| Crystal | Method | Volume change on adding the dopant [Å³] | Residual energy after dopant removal [eV] | Magnitude of the irreversible volume change left after dopant removal [Å³] |
|---|---|---|---|---|
| P_Si at the a-Ti0.50(Si,Ge)0.50/Si0.5Ge0.5 contact (wide sample 4, layer 5, site 3, nearest neighbors: 4 Si) | r²SCAN | -0.0326 | -0.00068 | 0.25 |
| Ga in a void of the film (site 1, with 2 Ti and 6 Si as neighbours) at a contact of amorphous Ti0.50Si0.50 on Si, wide sample 3 | r²SCAN | 19.9 | 0.00077 | 0.025 |
| Ga for Si in plane 2 (site 1, with 2 Ge and 2 Si as neighbours) at a contact of amorphous Ti0.50(Si,Ge)0.50 on Si0.5Ge0.5, wide sample 7 | r²SCAN | 0.142 | 0.0011 | 0.36 |
| B substituting for Si in plane 5 (site 2, 4 Si neighbors) at the a-Ti0.50Si0.50/Si interface, sample 20 | r²SCAN | -11.1 | 0.00028 | 0.13 |
| Sb_i in the a-Hf0.50Si0.50 layer of a contact to Si (site 1, coordination 5 Hf + 5 Si, sample 2) | r²SCAN | 18.7 | 0.020 | 5.1 |
| Se for Si in plane 2 (site 1, with 4 Si as neighbours) at a contact of amorphous Pt0.50Si0.50 on Si, sample 1 | r²SCAN | 3.86 | 0.0020 | 0.10 |
| Al for Si in plane 1 (site 1, with 1 Ti and 4 Si as neighbours) at a contact of amorphous Ti0.50Si0.50 on Si, sample 23 | r²SCAN | -0.334 | -0.00011 | 0.0023 |
| Sb_Si defect coordinated to 1 Ti and 4 Si at site 2 in plane 2 of Si/a-Ti0.50Si0.50 junction sample 7 | r²SCAN | 9.56 | 0.013 | 2.0 |
| As for Si in plane 2 (site 2, with 4 Si as neighbours) at a contact of amorphous Mo0.33Si0.67 on Si, sample 1 | r²SCAN | 2.87 | 0.00074 | 0.20 |
| Si0.5Ge0.5/amorphous Ti0.50(Si,Ge)0.50 interface (sample 13) with B in place of Si at site 1 of layer 2 (neighboring atoms: 1 Ge and 3 Si) | r²SCAN | -11.4 | 0.00046 | 0.13 |